Simulation summary

crystal; space group; system; method; remark; result
GaN in the NaCl (B1) structure containing 33.3% calcium and 16.7% tantalum on the metal sites; -; fully relaxed Ga24Ca16Ta8N48 supercell, one special quasi-random structure; r²SCAN+rVV10; this method missed its lab check; E − E_wz 93.7 meV per formula unit
monoclinic HfO2; No. 14; complex formed by a fluorine dopant on an oxygen site and an oxygen-site vacancy, first O site 3-coordinate by Hf, mean 2.08 Å, second O site 3-coordinate by Hf, mean 2.08 Å, spin-only moments 0 μB (charge +3) and 1 μB (charge +2); DD-r²SCAN; "the pair isn't bound at some charges; such values missed their lab check"; spectral width of the emission at T = 0 K (e⁻ capture, initial q = +3) 0.52 eV
amorphous Al2O3 surface with an OH density of 7.2 nm⁻²; -; reaction OH* + nPrCOOH → C4H7O2* + H2O (nPrCOOH = butanoic acid), 1.11 nm² supercell; r²SCAN+rVV10; "one patch of a glass that a learned potential made; the slab has a lower form"; "d_TS(H–O) of the bond formed in the reaction 1.52 Å; d_TS(Al–O) of the bond formed in the reaction 2.65 Å; d_TS(O–H) of the bond cleaved in the reaction 1.03 Å; d_TS(Al–O) of the bond cleaved in the reaction 1.76 Å; lower limit of the transition-state imaginary frequency 75 cm⁻¹"
a-InGaZnO (In:Ga:Zn = 1:3:2); -; "In atom (with a share of the trapped electrons; neighbours O at 2.21, 2.28 and 2.37 Å; nearest metal Zn at 3.04 Å; 4.13 Å from the defect) at interstitial H (charge -1; as a hydroxyl; nearest metals Ga at 2.4 Å, Zn at 2.6 Å, In at 3.0 Å, Ga at 3.1 Å and Zn at 3.3 Å)"; DFT (r2SCAN); "not checked against measurements; a learned potential made the glass; metals trap two of the electrons, and in HSE06 such forms are almost never as stable as charge +1; includes a lasting rearrangement of the glass; without the cell's charged background, about 0.2 eV higher per unit of positive charge; with the core hole its sign may differ"; "initial-state In 1s core-level shift (CLS) from the mean In binding energy in the defect-free film 0.29 eV; ΔE_B(In 1s, initial state) with respect to the same site in the defect-free cell 0.52 eV"